Calculated properties

Within SCAN, Zr3GeO8 (P-43m) (remark: doubtful) is found to have a hole effective mass (harmonic mean over directions) of 2.864 m_0.
Within DFT-r2SCAN, a neutral vacant Ge site (site 2 of 3) in Al3Ba2Ge4Mg (P-4m2, tetragonal) (30-atom host supercell) is found to have a DOS within ~0.4 eV of EF of 0.241 states/eV per atom.